Calculated properties

According to PBEsol on HSE06 geometries, interstitial H next to interstitial H in wurtzite AlN (space group P63mc) (charge -1, spin 1/2, about C3v symmetry, nucleus: H with 3 Al at 1.75 to 1.76 Å, part of the defect, 2.22 Å from the atom with the most spin) (remark: this charge is never the stable one) has an isotropic ¹H HFCC a_iso of 21.0 MHz, an axial component b of the ¹H hyperfine tensor (with A∥ = a + 2b) of 3.64 MHz and a Voronoi spin population of the atom of 0.009 electrons. At the HSE level, interstitial H next to interstitial H in rutile TiO2 (space group P42/mnm) (charge 0, spin 1, about C1 symmetry, nucleus: H with 1 O at 0.98 Å, part of the defect, 3.69 Å from the atom with the most spin) shows an isotropic ¹H HFCC a_iso of -0.01 MHz, an axial component b of the ¹H hyperfine tensor (with A∥ = a + 2b) of 0.61 MHz and a Voronoi spin population of the atom of 0.000 electrons. At the DD-PBE0 on HSE06 geometries level, a pair made of a H interstitial defect and a H interstitial defect (H_{i}–H_{i}) in baddeleyite-type HfO2 (charge +1, spin 1/2, about C1 symmetry, nucleus: H with 1 O at 0.98 Å and 1 Hf at 2.37 Å, part of the defect, 2.37 Å from the atom with the most spin) (remark: this charge is never the stable one) shows an isotropic ¹H HFCC a_iso of 6.99 MHz, an axial component b of the ¹H hyperfine tensor (with A∥ = a + 2b) of 2.04 MHz and a Voronoi spin population of the atom of 0.011 electrons. According to DD-PBE0 on HSE06 geometries, a pair made of a H interstitial defect and As incorporated on the Si sublattice (H_{i}–As_{Si}) in alpha-quartz SiO2 (space group No. 154) (charge -1, spin 1/2, about C1 symmetry, nucleus: H with 1 O at 0.97 Å, part of the defect, 2.55 Å from the atom with the most spin) (remark: this charge is never the stable one) has an isotropic ¹H HFCC a_iso of -0.04 MHz, an axial component b of the ¹H hyperfine tensor (with A∥ = a + 2b) of 4.03 MHz and a Voronoi spin population of the atom of 0.016 electrons. According to DD-PBE0 on HSE06 geometries, a vacancy of Si next to interstitial H in 4H-SiC (space group P63mc) (4H polytype, charge 0, spin 3/2, on the hexagonal site of Si, about C3v symmetry, nucleus: H with 1 C at 1.11 Å, part of the defect, 2.54 Å from the atom with the most spin) (remark: a state with opposed spins is lower; not HSE06's ground state) has an isotropic ¹H HFCC a_iso of 4.01 MHz, an axial component b of the ¹H hyperfine tensor (with A∥ = a + 2b) of 2.68 MHz and a Voronoi spin population of the atom of 0.095 electrons. At the HSE level, a pair made of a H interstitial defect and an In vacancy defect (H_{i}–Vac_{In}) in monoclinic InGaZnO4 (space group No. 10) (Ga and Zn ordered in rows, charge -1, spin 1/2, on the In site with 6 O at a mean 2.19 Å, about Cs symmetry, nucleus: H with 1 O at 0.97 Å, part of the defect, 3.57 Å from the atom with the most spin) shows an isotropic ¹H HFCC a_iso of 0.01 MHz, an axial component b of the ¹H hyperfine tensor (with A∥ = a + 2b) of 1.74 MHz and a Voronoi spin population of the atom of 0.000 electrons. At the DD-PBE0 on HSE06 geometries level, a pair made of a H interstitial defect and a F interstitial defect (H_{i}–F_{i}) in monoclinic ZrO2 (space group No. 14) (charge -1, spin 1/2, about C1 symmetry, nucleus: H with 1 O at 0.97 Å and 1 Zr at 2.43 Å, part of the defect, 2.43 Å from the atom with the most spin) (remark: this charge is never the stable one) shows an isotropic ¹H HFCC a_iso of 10.1 MHz, an axial component b of the ¹H hyperfine tensor (with A∥ = a + 2b) of 2.25 MHz and a Voronoi spin population of the atom of 0.013 electrons. At the DD-PBE0 on HSE06 geometries level, a pair made of a H interstitial defect and Mg incorporated on the Al sublattice (H_{i}–Mg_{Al}) in alpha-Al2O3 (space group No. 167) (charge -1, spin 1/2, about C3 symmetry, nucleus: H with 1 Mg at 1.90 Å, 1 Al at 1.91 Å and 6 O at 2.03 to 2.10 Å, part of the defect and with the most spin) (remark: this charge is never the stable one) shows an isotropic ¹H HFCC a_iso of 1451 MHz, an axial component b of the ¹H hyperfine tensor (with A∥ = a + 2b) of 7.84 MHz and a Voronoi spin population of the atom of 0.683 electrons.